Simulation summary

Crystal, Space group, Case, Method, Remark, Result
2H-MoTe2, P63/mmc, -, r²SCAN+D4, -, "lattice thermal conductivity along the most conductive direction at 300 K (BTE, r2SCAN) 26.61 W/m·K"
Li2CuVS4, Pma2, -, r2SCAN, -, "lattice thermal conductivity along the most conductive direction at 300 K (BTE, r2SCAN) 2.75 W/m·K"
ScBi3S6, "R-3, no. 148", -, r²SCAN+rVV10, -, "lattice thermal conductivity along the most conductive direction at 300 K (BTE, r2SCAN) 1.42 W/m·K"
CuCdAuSiTe4, I-4, temperature: 300, r²SCAN+rVV10, -, "lattice thermal conductivity along the most conductive direction at 300 K (BTE, r2SCAN) 0.70 W/m·K; average lattice thermal conductivity κ_L at 300 K without isotope scattering (Boltzmann transport equation, r2SCAN) 0.69 W/m·K; four-phonon contribution to the total scattering rate of heat-carrying phonons at 300 K (BTE, r2SCAN) 30.4 %; κ-weighted median phonon MFP (r2SCAN, BTE, 300 K) 18.8 nm; r2SCAN phonon thermal conductivity in the a direction at 300 K from Boltzmann transport theory 0.70 W/m·K; lattice thermal conductivity along the b axis at 300 K (BTE, r2SCAN) 0.70 W/m·K"
SnHfO4, "P2/c, no. 13", temperature: 300, r2SCAN, -, "lattice thermal conductivity along the most conductive direction at 300 K (BTE, r2SCAN) 18.48 W/m·K; average lattice thermal conductivity κ_L at 300 K without isotope scattering (Boltzmann transport equation, r2SCAN) 15.98 W/m·K; four-phonon contribution to the total scattering rate of heat-carrying phonons at 300 K (BTE, r2SCAN) 2.7 %; κ-weighted median phonon MFP (r2SCAN, BTE, 300 K) 74.2 nm; r2SCAN phonon thermal conductivity in the a direction at 300 K from Boltzmann transport theory 16.81 W/m·K; lattice thermal conductivity along the b axis at 300 K (BTE, r2SCAN) 12.33 W/m·K"
CoZrAs, "F-43m, no. 216", temperature: 300, r2SCAN, -, "lattice thermal conductivity along the most conductive direction at 300 K (BTE, r2SCAN) 23.39 W/m·K; average lattice thermal conductivity κ_L at 300 K without isotope scattering (Boltzmann transport equation, r2SCAN) 24.31 W/m·K; four-phonon contribution to the total scattering rate of heat-carrying phonons at 300 K (BTE, r2SCAN) 8.0 %; κ-weighted median phonon MFP (r2SCAN, BTE, 300 K) 39.8 nm; r2SCAN phonon thermal conductivity in the a direction at 300 K from Boltzmann transport theory 23.39 W/m·K; lattice thermal conductivity along the b axis at 300 K (BTE, r2SCAN) 23.39 W/m·K"
InGe2As, Pmm2, temperature: 300, r²SCAN+rVV10, without scattering by electrons, "lattice thermal conductivity along the most conductive direction at 300 K (BTE, r2SCAN) 16.13 W/m·K; average lattice thermal conductivity κ_L at 300 K without isotope scattering (Boltzmann transport equation, r2SCAN) 13.74 W/m·K; r2SCAN phonon thermal conductivity in the a direction at 300 K from Boltzmann transport theory 16.13 W/m·K; lattice thermal conductivity along the b axis at 300 K (BTE, r2SCAN) 12.44 W/m·K; κ_L along c at 300 K (r2SCAN-BTE) 11.72 W/m·K"
V2AgLuTe4, "P2_1/m, no. 11", temperature: 300, r2SCAN, without scattering by spins, "lattice thermal conductivity along the most conductive direction at 300 K (BTE, r2SCAN) 1.08 W/m·K; average lattice thermal conductivity κ_L at 300 K without isotope scattering (Boltzmann transport equation, r2SCAN) 0.85 W/m·K; r2SCAN phonon thermal conductivity in the a direction at 300 K from Boltzmann transport theory 0.87 W/m·K; lattice thermal conductivity along the b axis at 300 K (BTE, r2SCAN) 1.08 W/m·K; κ_L along c at 300 K (r2SCAN-BTE) 0.59 W/m·K"
Co2MgO4, "P4_122, no. 91", temperature: 300, r2SCAN, without scattering by spins, "lattice thermal conductivity along the most conductive direction at 300 K (BTE, r2SCAN) 32.76 W/m·K; average lattice thermal conductivity κ_L at 300 K without isotope scattering (Boltzmann transport equation, r2SCAN) 31.28 W/m·K; r2SCAN phonon thermal conductivity in the a direction at 300 K from Boltzmann transport theory 30.24 W/m·K; lattice thermal conductivity along the b axis at 300 K (BTE, r2SCAN) 30.24 W/m·K; κ_L along c at 300 K (r2SCAN-BTE) 32.76 W/m·K"
Ga2ZnGeP4, "I-4, no. 82", temperature: 300, r2SCAN, -, "lattice thermal conductivity along the most conductive direction at 300 K (BTE, r2SCAN) 62.11 W/m·K; average lattice thermal conductivity κ_L at 300 K without isotope scattering (Boltzmann transport equation, r2SCAN) 66.13 W/m·K; four-phonon contribution to the total scattering rate of heat-carrying phonons at 300 K (BTE, r2SCAN) 11.1 %; κ-weighted median phonon MFP (r2SCAN, BTE, 300 K) 589.9 nm; r2SCAN phonon thermal conductivity in the a direction at 300 K from Boltzmann transport theory 62.11 W/m·K; lattice thermal conductivity along the b axis at 300 K (BTE, r2SCAN) 62.11 W/m·K"
MgAs2P2, "P4_12_12, no. 92", temperature: 300, r²SCAN+rVV10, -, "lattice thermal conductivity along the most conductive direction at 300 K (BTE, r2SCAN) 6.37 W/m·K; average lattice thermal conductivity κ_L at 300 K without isotope scattering (Boltzmann transport equation, r2SCAN) 6.37 W/m·K; four-phonon contribution to the total scattering rate of heat-carrying phonons at 300 K (BTE, r2SCAN) 4.1 %; κ-weighted median phonon MFP (r2SCAN, BTE, 300 K) 95.6 nm; r2SCAN phonon thermal conductivity in the a direction at 300 K from Boltzmann transport theory 6.37 W/m·K; lattice thermal conductivity along the b axis at 300 K (BTE, r2SCAN) 6.37 W/m·K"
ordered SnTe0.5S0.5, "Pmn2_1, no. 31", temperature: 300, r²SCAN+rVV10, -, "lattice thermal conductivity along the most conductive direction at 300 K (BTE, r2SCAN) 2.15 W/m·K; average lattice thermal conductivity κ_L at 300 K without isotope scattering (Boltzmann transport equation, r2SCAN) 1.22 W/m·K; four-phonon contribution to the total scattering rate of heat-carrying phonons at 300 K (BTE, r2SCAN) 14.5 %; κ-weighted median phonon MFP (r2SCAN, BTE, 300 K) 8.0 nm; r2SCAN phonon thermal conductivity in the a direction at 300 K from Boltzmann transport theory 2.15 W/m·K; lattice thermal conductivity along the b axis at 300 K (BTE, r2SCAN) 0.42 W/m·K"
AlMnSi, "I4mm, no. 107", "temperature: 300, grain: 20", r²SCAN+rVV10, -, "lattice thermal conductivity along the most conductive direction at 300 K (BTE, r2SCAN) 39.09 W/m·K; average lattice thermal conductivity κ_L at 300 K without isotope scattering (Boltzmann transport equation, r2SCAN) 37.61 W/m·K; four-phonon contribution to the total scattering rate of heat-carrying phonons at 300 K (BTE, r2SCAN) 5.2 %; κ-weighted median phonon MFP (r2SCAN, BTE, 300 K) 30.3 nm; r2SCAN phonon thermal conductivity in the a direction at 300 K from Boltzmann transport theory 39.09 W/m·K; lattice thermal conductivity along the b axis at 300 K (BTE, r2SCAN) 39.09 W/m·K"
CdNaSb, "Pnma, no. 62", temperature: 300, r2SCAN, -, "lattice thermal conductivity along the most conductive direction at 300 K (BTE, r2SCAN) 1.18 W/m·K; average lattice thermal conductivity κ_L at 300 K without isotope scattering (Boltzmann transport equation, r2SCAN) 0.94 W/m·K; four-phonon contribution to the total scattering rate of heat-carrying phonons at 300 K (BTE, r2SCAN) 10.7 %; κ-weighted median phonon MFP (r2SCAN, BTE, 300 K) 14.9 nm; r2SCAN phonon thermal conductivity in the a direction at 300 K from Boltzmann transport theory 0.65 W/m·K; lattice thermal conductivity along the b axis at 300 K (BTE, r2SCAN) 0.98 W/m·K"
Si3Te5S, "P2_1/c, no. 14", temperature: 300, r2SCAN, -, "lattice thermal conductivity along the most conductive direction at 300 K (BTE, r2SCAN) 0.84 W/m·K; average lattice thermal conductivity κ_L at 300 K without isotope scattering (Boltzmann transport equation, r2SCAN) 0.73 W/m·K; four-phonon contribution to the total scattering rate of heat-carrying phonons at 300 K (BTE, r2SCAN) 13.4 %; κ-weighted median phonon MFP (r2SCAN, BTE, 300 K) 20.8 nm; r2SCAN phonon thermal conductivity in the a direction at 300 K from Boltzmann transport theory 0.76 W/m·K; lattice thermal conductivity along the b axis at 300 K (BTE, r2SCAN) 0.84 W/m·K"
BiPbTeI3, "P-4m2, no. 115", temperature: 300, r²SCAN+rVV10, -, "lattice thermal conductivity along the most conductive direction at 300 K (BTE, r2SCAN) 0.50 W/m·K; average lattice thermal conductivity κ_L at 300 K without isotope scattering (Boltzmann transport equation, r2SCAN) 0.49 W/m·K; four-phonon contribution to the total scattering rate of heat-carrying phonons at 300 K (BTE, r2SCAN) 11.0 %; κ-weighted median phonon MFP (r2SCAN, BTE, 300 K) 34.5 nm; r2SCAN phonon thermal conductivity in the a direction at 300 K from Boltzmann transport theory 0.50 W/m·K; lattice thermal conductivity along the b axis at 300 K (BTE, r2SCAN) 0.50 W/m·K"
GaTl2Ge2Si2BO12, "I4_1, no. 80", -, r2SCAN, -, "lattice thermal conductivity along the most conductive direction at 300 K (BTE, r2SCAN) 0.88 W/m·K"
MgAlAsSe, R3m, temperature: 300, r²SCAN+rVV10, -, "lattice thermal conductivity along the most conductive direction at 300 K (BTE, r2SCAN) 30.67 W/m·K; average lattice thermal conductivity κ_L at 300 K without isotope scattering (Boltzmann transport equation, r2SCAN) 29.01 W/m·K; four-phonon contribution to the total scattering rate of heat-carrying phonons at 300 K (BTE, r2SCAN) 15.4 %; κ-weighted median phonon MFP (r2SCAN, BTE, 300 K) 98.4 nm; r2SCAN phonon thermal conductivity in the a direction at 300 K from Boltzmann transport theory 30.67 W/m·K; lattice thermal conductivity along the b axis at 300 K (BTE, r2SCAN) 30.67 W/m·K"
Be5O4F2, Amm2, temperature: 300, r2SCAN, -, "lattice thermal conductivity along the most conductive direction at 300 K (BTE, r2SCAN) 60.51 W/m·K; average lattice thermal conductivity κ_L at 300 K without isotope scattering (Boltzmann transport equation, r2SCAN) 40.05 W/m·K; four-phonon contribution to the total scattering rate of heat-carrying phonons at 300 K (BTE, r2SCAN) 5.8 %; κ-weighted median phonon MFP (r2SCAN, BTE, 300 K) 61.8 nm; r2SCAN phonon thermal conductivity in the a direction at 300 K from Boltzmann transport theory 26.17 W/m·K; lattice thermal conductivity along the b axis at 300 K (BTE, r2SCAN) 60.51 W/m·K"
GaAl3N4, I-42m, temperature: 300, r2SCAN, -, "lattice thermal conductivity along the most conductive direction at 300 K (BTE, r2SCAN) 109.47 W/m·K; average lattice thermal conductivity κ_L at 300 K without isotope scattering (Boltzmann transport equation, r2SCAN) 111.93 W/m·K; four-phonon contribution to the total scattering rate of heat-carrying phonons at 300 K (BTE, r2SCAN) 1.5 %; κ-weighted median phonon MFP (r2SCAN, BTE, 300 K) 278.8 nm; r2SCAN phonon thermal conductivity in the a direction at 300 K from Boltzmann transport theory 109.47 W/m·K; lattice thermal conductivity along the b axis at 300 K (BTE, r2SCAN) 109.47 W/m·K"
BeSe, "P6_3mc, no. 186", -, r2SCAN, -, "lattice thermal conductivity along the most conductive direction at 300 K (BTE, r2SCAN) 79.91 W/m·K; r2SCAN isotope effect P = (κ_pure − κ_nat)/κ_nat on the lattice thermal conductivity at 300 K 124.8 %"
sulvanite Cu3NbTe4, P-43m, temperature: 300, r2SCAN, -, "lattice thermal conductivity along the most conductive direction at 300 K (BTE, r2SCAN) 5.05 W/m·K; average lattice thermal conductivity κ_L at 300 K without isotope scattering (Boltzmann transport equation, r2SCAN) 5.13 W/m·K; four-phonon contribution to the total scattering rate of heat-carrying phonons at 300 K (BTE, r2SCAN) 9.0 %; κ-weighted median phonon MFP (r2SCAN, BTE, 300 K) 83.2 nm; r2SCAN phonon thermal conductivity in the a direction at 300 K from Boltzmann transport theory 5.05 W/m·K; lattice thermal conductivity along the b axis at 300 K (BTE, r2SCAN) 5.05 W/m·K"
HfCuTlSe3, "Cmcm, no. 63", temperature: 300, r²SCAN+rVV10, -, "lattice thermal conductivity along the most conductive direction at 300 K (BTE, r2SCAN) 1.82 W/m·K; average lattice thermal conductivity κ_L at 300 K without isotope scattering (Boltzmann transport equation, r2SCAN) 1.21 W/m·K; four-phonon contribution to the total scattering rate of heat-carrying phonons at 300 K (BTE, r2SCAN) 17.6 %; κ-weighted median phonon MFP (r2SCAN, BTE, 300 K) 6.0 nm; r2SCAN phonon thermal conductivity in the a direction at 300 K from Boltzmann transport theory 1.82 W/m·K; lattice thermal conductivity along the b axis at 300 K (BTE, r2SCAN) 0.53 W/m·K"
Cd2OS, "I-42d, no. 122", -, r2SCAN, -, "lattice thermal conductivity along the most conductive direction at 300 K (BTE, r2SCAN) 5.40 W/m·K"
Ga12ZnRb4Sb4P6, "I-43m, no. 217", temperature: 300, r2SCAN, -, "lattice thermal conductivity along the most conductive direction at 300 K (BTE, r2SCAN) 2.33 W/m·K; four-phonon contribution to the total scattering rate of heat-carrying phonons at 300 K (BTE, r2SCAN) 6.4 %; κ-weighted median phonon MFP (r2SCAN, BTE, 300 K) 71.8 nm; r2SCAN phonon thermal conductivity in the a direction at 300 K from Boltzmann transport theory 2.33 W/m·K; lattice thermal conductivity along the b axis at 300 K (BTE, r2SCAN) 2.33 W/m·K; κ_L along c at 300 K (r2SCAN-BTE) 2.33 W/m·K"
Fe7Ga5Al19, R3, temperature: 300, r2SCAN, -, "lattice thermal conductivity along the most conductive direction at 300 K (BTE, r2SCAN) 1.20 W/m·K; average lattice thermal conductivity κ_L at 300 K without isotope scattering (Boltzmann transport equation, r2SCAN) 1.20 W/m·K; four-phonon contribution to the total scattering rate of heat-carrying phonons at 300 K (BTE, r2SCAN) 17.5 %; κ-weighted median phonon MFP (r2SCAN, BTE, 300 K) 1.3 nm; r2SCAN phonon thermal conductivity in the a direction at 300 K from Boltzmann transport theory 1.20 W/m·K; lattice thermal conductivity along the b axis at 300 K (BTE, r2SCAN) 1.20 W/m·K"
LiBTe2, "I-42d, no. 122", temperature: 300, r²SCAN+rVV10, -, "lattice thermal conductivity along the most conductive direction at 300 K (BTE, r2SCAN) 7.70 W/m·K; average lattice thermal conductivity κ_L at 300 K without isotope scattering (Boltzmann transport equation, r2SCAN) 7.17 W/m·K; four-phonon contribution to the total scattering rate of heat-carrying phonons at 300 K (BTE, r2SCAN) 9.1 %; κ-weighted median phonon MFP (r2SCAN, BTE, 300 K) 64.8 nm; r2SCAN phonon thermal conductivity in the a direction at 300 K from Boltzmann transport theory 6.53 W/m·K; lattice thermal conductivity along the b axis at 300 K (BTE, r2SCAN) 6.53 W/m·K"
AgScTe2, P63mc, temperature: 300, r2SCAN, -, "lattice thermal conductivity along the most conductive direction at 300 K (BTE, r2SCAN) 1.28 W/m·K; average lattice thermal conductivity κ_L at 300 K without isotope scattering (Boltzmann transport equation, r2SCAN) 1.16 W/m·K; four-phonon contribution to the total scattering rate of heat-carrying phonons at 300 K (BTE, r2SCAN) 20.2 %; κ-weighted median phonon MFP (r2SCAN, BTE, 300 K) 35.3 nm; r2SCAN phonon thermal conductivity in the a direction at 300 K from Boltzmann transport theory 1.28 W/m·K; lattice thermal conductivity along the b axis at 300 K (BTE, r2SCAN) 1.28 W/m·K"
VMg3S4, "I4/mmm, no. 139", temperature: 300, r²SCAN+rVV10, without scattering by spins, "lattice thermal conductivity along the most conductive direction at 300 K (BTE, r2SCAN) 21.08 W/m·K; average lattice thermal conductivity κ_L at 300 K without isotope scattering (Boltzmann transport equation, r2SCAN) 20.37 W/m·K; r2SCAN phonon thermal conductivity in the a direction at 300 K from Boltzmann transport theory 21.08 W/m·K; lattice thermal conductivity along the b axis at 300 K (BTE, r2SCAN) 21.08 W/m·K; κ_L along c at 300 K (r2SCAN-BTE) 17.27 W/m·K"
BaSe2, C2/c, temperature: 300, r²SCAN+rVV10, -, "lattice thermal conductivity along the most conductive direction at 300 K (BTE, r2SCAN) 1.13 W/m·K; average lattice thermal conductivity κ_L at 300 K without isotope scattering (Boltzmann transport equation, r2SCAN) 0.99 W/m·K; four-phonon contribution to the total scattering rate of heat-carrying phonons at 300 K (BTE, r2SCAN) 13.7 %; κ-weighted median phonon MFP (r2SCAN, BTE, 300 K) 16.6 nm; r2SCAN phonon thermal conductivity in the a direction at 300 K from Boltzmann transport theory 0.86 W/m·K; lattice thermal conductivity along the b axis at 300 K (BTE, r2SCAN) 0.97 W/m·K"
Li2BeSiO4, I-4, temperature: 300, r2SCAN, -, "lattice thermal conductivity along the most conductive direction at 300 K (BTE, r2SCAN) 32.92 W/m·K; average lattice thermal conductivity κ_L at 300 K without isotope scattering (Boltzmann transport equation, r2SCAN) 30.39 W/m·K; four-phonon contribution to the total scattering rate of heat-carrying phonons at 300 K (BTE, r2SCAN) 4.0 %; κ-weighted median phonon MFP (r2SCAN, BTE, 300 K) 49.0 nm; r2SCAN phonon thermal conductivity in the a direction at 300 K from Boltzmann transport theory 27.99 W/m·K; lattice thermal conductivity along the b axis at 300 K (BTE, r2SCAN) 27.99 W/m·K"
CeBa6O8, "Fm-3m, no. 225", temperature: 300, r2SCAN, -, "lattice thermal conductivity along the most conductive direction at 300 K (BTE, r2SCAN) 1.72 W/m·K; average lattice thermal conductivity κ_L at 300 K without isotope scattering (Boltzmann transport equation, r2SCAN) 1.73 W/m·K; four-phonon contribution to the total scattering rate of heat-carrying phonons at 300 K (BTE, r2SCAN) 15.9 %; κ-weighted median phonon MFP (r2SCAN, BTE, 300 K) 7.5 nm; r2SCAN phonon thermal conductivity in the a direction at 300 K from Boltzmann transport theory 1.72 W/m·K; lattice thermal conductivity along the b axis at 300 K (BTE, r2SCAN) 1.72 W/m·K"